When Al2CoCu (P4/mmm) is calculated with LDA (remark: doubtful: it includes the strain energy of another functional's geometry), the heat of formation is -0.44 eV/atom.

We ran rev-vdW-DF2 on BiS4Sb3Se2 (Pm) and found that its heat of formation is -0.36 eV/atom.

When MgSnN2 (P3m1) is calculated with PBEsol (remark: doubtful: it includes the strain energy of another functional's geometry), the heat of formation is -0.32 eV/atom.

When AgGaSeTe (P3m1) is calculated with PBE+D3(BJ) (remark: doubtful: it includes the strain energy of another functional's geometry), the heat of formation is -0.17 eV/atom.